DFT results

CsAgOsO4 in I-4 was studied in r2SCAN+D3(BJ), where its lowest optical phonon at the zone centre (negative if imaginary) equals 51.93 cm⁻¹.
Within HISS, In4GaP3As2 in Imm2 (with the lattice vectors of In4GaP3Sb2) is found to have a computed band gap of 0.71 eV.